Simulation summary

ωB97M-V//ωB97X-D3(BJ) run on product complex of the gas-phase protolysis Ni(CH2CHCH2)Cp + (CH3)3CNH2 → Ni((CH3)3CNH)Cp + CH3CHCH2, in the singlet electronic state (remark: not checked against measurements) finished: H_rel (298 K, separated reactants as zero) = 31.1 kJ/mol